Simulation summary

In4PAsSb2 (space group Pmm2) (at a pressure of 6 GPa) was studied in r2SCAN+D3(BJ), where its atomic volume equals 27.9 Å^3/atom.
Within MS2, Hg4Se3S (space group Amm2) (-4.5% uniaxial deformation along [010]) is found to have an elastic strain energy of 6.205 meV/atom and a uniaxial stress σ (positive in tension) of -1.345 GPa.
Within HISS, TaNb2Cu6In3 (space group Cmmm) is found to have an atomic volume of 15.6 Å^3/atom.
Within r2SCAN, TlCuHfSe3 (space group Cmcm) (remark: without LO-TO splitting) is found to have a highest phonon wavenumber at q = 0 (without LO–TO splitting) of 212 cm^-1.
Ti6GaC (space group R-3) was studied in rev-vdW-DF2 (remark: doubtful: it includes the strain energy of another functional's geometry), where its formation energy per atom equals -0.35 eV atom⁻¹.
TaMoCuPt (space group Pmmm) (in the unit cell of TaMoIrPt) was studied in r2SCAN, where its theoretical E_gap equals 0.00 eV.
Sc6AlFeO2 (space group Fm-3m) was studied in MACE-MPA-0 (machine-learned potential) (remark: doubtful: the cell and its end members may not have kept one structure), where its ΔH_mix relative to Sc3AlO (Pm-3m) and Sc3FeO (Pm-3m) equals 7.018 meV/atom.
Ba2SrCl6 (space group P-62m) was studied in LDA, where its atomic volume equals 25.7 Å^3/atom.
Within r2SCAN, MnSi2 (space group P4/mmm) (remark: without LO-TO splitting) is found to have a highest phonon wavenumber at q = 0 (without LO–TO splitting) of 510 cm^-1.
FrRb2Ag3Bi2 (space group R-3m) was studied in PBEsol (remark: doubtful), where its mean electronic dielectric constant ε∞ equals 9.598 and its directionally averaged long-wavelength refractive index equals 3.098.
Ba2SeH2 (space group P-3m1) (at a pressure of 4 GPa) was studied in LDA, where its atomic volume equals 23.4 Å^3/atom.
CdZn2Se3 (space group P3m1) (at 1.5 GPa) was studied in Stillinger-Weber (force field), where its atomic volume equals 23.7 Å^3/atom.